First-principles data

At the detailed balance with unit sticking on rev-vdW-DF2 level, Mo(PhEt)2 adsorbed on Mo(110) (PhEt: ethylbenzene) (remark: this method missed its lab check on binding energies) shows a log10 k_des (s⁻¹) at 200 °C of -5.5, a log10 k_des (s⁻¹) at 300 °C of -1.3 and a log10 k_des (s⁻¹) at 400 °C of 1.5.
At the detailed balance with unit sticking on rev-vdW-DF2 level, the Si-terminated MoSi2(10-11) slab (hexagonal bulk structure) with SiBr2 adsorbed (remark: this method missed its lab check on binding energies; some starts fell apart, so it may be short-lived) shows a log10 k_des (s⁻¹) at 200 °C of -8.0, a log10 k_des (s⁻¹) at 300 °C of -3.6 and a log10 k_des (s⁻¹) at 400 °C of -0.6.
According to detailed balance with unit sticking on r2SCAN+rVV10//rev-vdW-DF2, the rhodium acetylacetonate complex Rh(acac)3 adsorbed on Rh(211) (acac: acetylacetonate) (remark: the same calculation in rev-vdW-DF2 missed its lab check on binding energies; the slab's lower magnetic state isn't used) has a log10 k_des (s⁻¹) at 200 °C of -16.1, a log10 k_des (s⁻¹) at 300 °C of -9.7 and a log10 k_des (s⁻¹) at 400 °C of -5.1.
At the detailed balance with unit sticking on rev-vdW-DF2 level, SiHF3(ads) on the mixed Ni–Si termination of NiSi(010) (unit cell edges b < a < c) (remark: this method missed its lab check on binding energies; some starts fell apart, so it may be short-lived) shows a log10 k_des (s⁻¹) at 200 °C of 12.0, a log10 k_des (s⁻¹) at 300 °C of 12.7 and a log10 k_des (s⁻¹) at 400 °C of 13.1.
At the detailed balance with unit sticking on RPBE//rev-vdW-DF2 level, adsorbed PF3 on Ir(111) (remark: the same calculation in rev-vdW-DF2 missed its lab check on binding energies) shows a log10 k_des (s⁻¹) at 200 °C of 3.6, a log10 k_des (s⁻¹) at 300 °C of 5.8 and a log10 k_des (s⁻¹) at 400 °C of 7.4.
According to detailed balance with unit sticking on optB88-vdW//rev-vdW-DF2, IrF4/IrAl(110) with mixed Al/Ir termination (remark: the same calculation in rev-vdW-DF2 missed its lab check on binding energies) has a log10 k_des (s⁻¹) at 200 °C of -37.5, a log10 k_des (s⁻¹) at 300 °C of -27.8 and a log10 k_des (s⁻¹) at 400 °C of -21.0.
At the detailed balance with unit sticking on r2SCAN+rVV10//rev-vdW-DF2 level, SiF2(CH3)2 adsorbed on Ru(0001) (remark: the same calculation in rev-vdW-DF2 missed its lab check on binding energies) shows a log10 k_des (s⁻¹) at 200 °C of 10.2, a log10 k_des (s⁻¹) at 300 °C of 11.1 and a log10 k_des (s⁻¹) at 400 °C of 11.7.
At the detailed balance with unit sticking on r2SCAN+rVV10//rev-vdW-DF2 level, HCl(ads) on Al3Ti(110) with Al termination (remark: the same calculation in rev-vdW-DF2 missed its lab check on binding energies) shows a log10 k_des (s⁻¹) at 200 °C of 11.4, a log10 k_des (s⁻¹) at 300 °C of 11.7 and a log10 k_des (s⁻¹) at 400 °C of 11.9.